* GaN, Mn substitutional on Ga (Mn_Ga): DD-RSH-CAM shortest Mn–N bond length, q = +2 1.88 Å, off-center displacement of Mn (charge state +2) 0.02 Å, shortest Mn–N bond length, q = +1 1.93 Å, off-center displacement of Mn (charge state +1) 0.04 Å, shortest Mn–N bond length, q = 0 1.93 Å, off-center displacement of Mn (charge state 0) 0.04 Å
* AlN, Mn substitutional on Al (Mn_Al): HSE06 shortest Mn–N bond length, q = +2 1.79 Å, off-center displacement of Mn (charge state +2) 0.02 Å, shortest Mn–N bond length, q = +1 1.87 Å, off-center displacement of Mn (charge state +1) 0.04 Å, shortest Mn–N bond length, q = 0 1.91 Å, off-center displacement of Mn (charge state 0) 0.02 Å